{"formula": "α-AlF3, (11-20) surface", "case": "reaction Al(C2H5)* + 2 F* → Al vacancy + AlF2(C2H5)(g) at a top Al atom (originally bonded to 5 F), 1.39 nm² surface cell", "xc": "HSE06-D3(BJ)//r²SCAN+rVV10", "remark": "not checked against measurements", "desorption energy of the etch product [eV]": 3.90}
{"formula": "GaF3 (01-12) facet at its site of sixfold coordination", "case": "reaction GaBr3* → Ga vacancy + GaBr3(g) at a top Ga atom (originally bonded to 6 F), 2.01 nm² surface cell", "xc": "r²SCAN+rVV10", "remark": "not checked against measurements; a state may be metastable", "desorption energy of the etch product [eV]": 2.72}